crystal; symmetry; system; method; remark; formation energy [eV per atom]; observed
MoP; Pnma; -; PET-OMAD-S (machine-learned potential); -; -0.67; -
LiYbAg2SbP; P-3m1; 2/2 SL; r2SCAN; doubtful; -0.59; -
CaLaTeSe; P4/mmm; 1/1 SL; r2SCAN; -; -1.99; -
Mo2FeCoIr4; Pmmm; 2/2 SL; r2SCAN; -; -0.09; -
Cr4Ga; I4/m; -; AM05; doubtful: it includes the strain energy of another functional's geometry; -0.01; -
CaRhSi; P4/nmm; -; SG4; -; -0.86; -
Zn2Pt3; R-3m; -; r2SCAN; -; -0.20; -
Po3Bi2; -; ultrathin sheet; LDA; -; -0.02; -
LuScSe2; P-3m1; 4/4 SL; r2SCAN; -; -1.82; -
ScHf2As; Cmcm; -; LDA; doubtful: it includes the strain energy of another functional's geometry; -0.67; -
PbCdSTe; R3m; -; r²SCAN+D3(BJ); doubtful: it includes the strain energy of another functional's geometry; -0.51; -
Ni2GaSnAl; P2/c; 2/2 SL; r2SCAN; -; -0.35; -
Cr3Si-type Mo3Si; -; -; PET-OMat-S (machine-learned potential); -; -0.33; formation enthalpy = -125.2 kJ/mol (single crystal, 298 K)
VPd2Pt2; P4/n; 2/2 SL; PET-OMat-S (machine-learned potential); -; -0.32; -
ZrNbC; P-3m1; 4/4 SL; LDA; doubtful: it includes the strain energy of another functional's geometry; -0.57; -
HfTiZr2Ta4Ge4; P4mm; 1 + 1 superlattice; r2SCAN; -; -0.64; -
DyCuOSe; P4/nmm; -; r2SCAN; -; -2.14; -
Sn2Ge2SeSTe2; Pc; 2 + 2 superlattice; MACE-MPA-0 (machine-learned potential); -; -0.26; -
HfMn2AsP; P4/mmm; 1/1 SL; LDA; doubtful: it includes the strain energy of another functional's geometry; -0.62; -
YSi2; P6/mmm; -; RPA@r²SCAN; -; -0.53; -
MgRu2CoC; P4/mmm; -; PBEsol; -; 0.02; -
FeNi2; P-3m1; -; MACE-MPA-0 (machine-learned potential); -; -0.02; -
Sc4RuAg2Ga; R-3m; -; PBEsol; -; -0.48; -
NiRuAl3; Cmme; 2/2 SL; HSE06; -; -0.73; -